Simulation summary

| Formula | Space group | Case | Method | Remark | Result |
|---|---|---|---|---|---|
| Ru (ruthenium) | P6$_{3}$/mmc | magnesium atoms randomly occupying ruthenium lattice sites, 3.1 for every 100 atomic sites of the perfect crystal | DFT (PBEsol) | - | shortest distance from Mg to the nearest Mg 2.67 Å; shortest distance from Mg to the nearest Ru 2.65 Å; shortest distance from Ru to the nearest Ru 2.54 Å |
| GaAs (gallium arsenide) | - | As-site O adjacent to Ga-site Sn, charge +1, spin 1/2, about C3v symmetry, nucleus: O with 3 Ga at 2.02 to 2.03 Å, part of the defect, 2.97 Å from the atom with the most spin | r²SCAN on HSE06 geometries | this charge is never the stable one; in a test radical the isotropic part was over 25% off the all-electron value | isotropic ¹⁷O hyperfine coupling a -83.3 MHz; axial ¹⁷O hyperfine coupling b (A∥ = a + 2b) -11.2 MHz |
| metal–ferroelectric–metal stack (P4mm PbZr$_{0.5}$Ti$_{0.5}$O$_{3}$ (001) film, TiN (001) electrodes, short-circuited) | - | 16 cation planes thick, ending in (Zr,Ti)O2 below and PbO above, ordered alloy, rock-salt TiN strained to fit the film, abrupt single-domain model, polarized away from the top interface | spin-polarized r²SCAN+rVV10 on geometries relaxed without spin | the same calculation in HSE06 missed its lab check; the electrode is strained by up to 5.5%; sensitive to spin; carriers spilled into the film in r2SCAN+rVV10, so barriers and fields reflect a pinned band edge, not the interface; electrons in the film probably pin an interface's barrier | electron barrier (interface that the polarization points away from) 0.02 eV; electron barrier (interface that the polarization points toward) -0.19 eV; hole barrier (interface that the polarization points away from) 2.79 eV; hole barrier (interface that the polarization points toward) 3.00 eV |
| the transition state of the gas-phase protolysis Hf(CH3O)2(OH)2 + H2O → Hf(CH3O)(OH)3 + CH3OH | - | singlet path | ωB97X-D3(BJ) | - | Hf-O distance (breaking bond) 2.17 Å; Hf-O Mayer bond order (breaking bond) 0.53; H-O distance (breaking bond) 1.26 Å; H-O Mayer bond order (breaking bond) 0.44; Hf-O distance (forming bond) 2.20 Å; Hf-O Mayer bond order (forming bond) 0.57 |
| otherwise H-passivated Si(001)-(2×1) surface | - | band of the symmetric C-H stretch of CH3 bonded to Si (one mode per cell) at the reacting site after the step SiH3CH3(g) → SiH2CH3* + H* (at the two atoms of one dimer (bare Ge and bare Ge)), cell covering 2.4 square nanometres | r²SCAN+rVV10 | not checked against measurements; the product may have lower forms | infrared intensity (per cell, field normal to the surface) 0.1 km/mol |
| amorphous Ga-Zn oxide (Ga:Zn = 5:1) | - | Ga atom (with a share of the trapped electrons; neighbours O at 1.85, 1.89 and 1.94 Å; nearest metal Ga at 2.42 Å; 1.59 Å from the defect) at an O vacancy holding one H (charge -1; as H on metal; the missing O was bonded to 2 Ga and 1 Zn; nearest metals Ga at 1.6 Å, Ga at 1.6 Å, Zn at 2.3 Å, Ga at 2.9 Å and Ga at 3.1 Å) | DFT (r2SCAN) | not checked against measurements; a learned potential made the glass; metals trap two of the electrons; without the cell's charged background, about 0.2 eV higher per unit of positive charge; with the core hole its sign may differ | initial-state Ga 1s binding-energy shift (relative to its element's mean in the defect-free film) 0.03 eV; initial-state Ga 1s binding-energy shift (relative to the same atom without the defect) -0.02 eV |
| Cl ligand detachment on Al-terminated Ni$_{2}$Al$_{3}$(10$\bar{1}$1) (Al(N(CH$_{3}$)$_{2}$)Cl → Al(N(CH$_{3}$)$_{2}$) + Cl, all species adsorbed) | - | - | optB88-vdW//rev-vdW-DF2 | this method puts whole depositions too far uphill | reaction energy (each species adsorbed separately) 0.03 eV |
| hydroxyl-covered monoclinic HfO$_{2}$($\bar{1}$11) with OH densities of 2.3 nm⁻² (terminal) and 2.3 nm⁻² (bridging) | - | C atom (bonded to O and Co; C-O 1.14 Å, C-Co 1.78 Å) of intact adsorbed Co(CO)3(NO), surface coverage 0.76 nm⁻² | PBEsol ΔSCF on r²SCAN+rVV10 geometries | not checked against measurements; a bond of the surface opens; less sure, as electrons probably drifted into a level that the hole pulls down | core-level C 1s binding-energy shift (relative to C bonded to O and Co in gaseous Co(CO)3(NO)) -1.97 eV |